Crystal	Case	Theory	Remark	Reaction energy including product desorption [eV]	E$_{rxn}$ to the adsorbed product state [eV]	Product desorption energy [eV]	ΔE$_{r}$ to the lowest-energy adsorbed product found [eV]	Desorption energy of the gaseous product from its lowest adsorbed form found [eV]
Ru(0001) with its terrace covered by 8.9 O per nm²	etch step *RuO2 + *O → RuO3(g) (the Ru is an adatom, and takes O from the terrace), 1.01 nm² cell	RPBE//r2SCAN+rVV10	not checked against measurements	2.34	0.37	1.97	-0.03	2.37